formula & symmetry & system & method & remark & result \\
\hline
MgSc2SeSTe2 & P1 & - & LDA & - & hole effective mass (harmonic mean over directions) 1.607 mₑ \\
YScIn2N4 & C2/m & -1.2% biaxial strain in the (001) plane & r2SCAN & - & distance from In to its farthest first-shell neighbor 2.472 Å; strain perpendicular to the (001) plane 0.996 % \\
HfPtPd2 & P4/mmm & - & r2SCAN & - & lattice constant a 3.969 Å; cell length c 4.029 Å; ρ 15.34 g/cm³; average distance from each atom to its closest neighbor 2.807 Å \\
Li$_3$BrICl & Cc, #9 & - & PBEsol+D3(BJ) & doubtful: it includes the strain energy of another functional's geometry & mixing energy relative to Li$_3$BrI$_2$ and Li$_3$BrCl$_2$ in the Imm2 structure 4.596 meV per atom \\
Ba2SrIn2AsP3 & Cm & - & r2SCAN & - & volume per atom 28.9 Å^3/atom \\
BeGaAlTe$_4$ & I$\bar{4}$, #82 & -0.8% (001) biaxial strain & r2SCAN & without LO-TO splitting & highest phonon wavenumber at q = 0 (without LO–TO splitting) 451 cm⁻¹ \\
Na2Tl3Br5 & C2/m & - & PBEsol & - & hole effective mass (harmonic mean over directions) 0.979 mₑ; modulus of rigidity (Hill average) 8.30 GPa; VRH Young's modulus 21.73 GPa; VRH Poisson's ratio 0.310; longitudinal acoustic velocity (polycrystalline average) 2.322 km/s \\
TaMo$_2$ & P4/mmm, #123 & - & HSE06 & - & DOS within ~0.2 eV of E$_F$ 0.377 states/eV per atom \\
La2Cu2Zn & Immm & - & PBEsol & - & lowest zone-center optical phonon frequency (negative if imaginary) 65.91 cm⁻¹ \\
La2TeS & P63/mmc & - & WC & - & DOS within ~0.2 eV of E$_F$ 0.384 states/eV per atom \\
TeSe$_3$ & R$\bar{3}$c, #167 & - & HSE12 & doubtful & DOS within ~0.2 eV of E$_F$ 0.286 states/eV per atom \\
NaIn$_2$GaI$_4$ & P2/m, #10 & +0.75% strain applied along the [001] axis & HSE06 & - & calculated energy band gap 1.86 eV \\